Compound; Case; Theory; Remark; Bader effective charge of ruthenium in the ground state [e]; Final-state partial charge on Ru from Bader analysis, including the charge of the core hole [e]; Screening electrons gained by the adsorbate with the core hole (Bader count, which overstates charge transfer)
clean Ru(0001); "Ru atom (in C8H10ORu; bonded to 7 C, and to 3 Ru of the surface) of reacted RuCpEt(CO)2 (split into C8H10ORu (on Ru) and CO (on Ru)), at a coverage of 0.99/nm²"; r²SCAN on r²SCAN+rVV10 geometries; other products may be lower; 0.55; 0.18; 1.04